Calculated properties

rhombohedral ordered In0.5Al0.5Sb (11-20) surface (R3m, no. 160), t_film = 4.5 Å by PBE => electron affinity 3.69 eV
monoclinic In2GeSiO7 (Cm, no. 8), neutral In vacancy (VIn), 33 atoms per supercell by RPBE => net spin moment of the cell 3 μB, largest spin moment on one atom 0.349 μB